Computed values

| formula | space group | functional | elastic tensor component C44 [GPa] | Poisson's ratio (Hill) | polycrystalline longitudinal sound velocity [km s⁻¹] | transverse sound velocity vt of the polycrystalline aggregate [km s⁻¹] | θD from the mean sound velocity [K] |
|---|---|---|---|---|---|---|---|
| chromium diarsenide (CrAs2) | P-6m2 | LDA | 63.38 | 0.292 | 5.329 | 2.889 | 378.7 |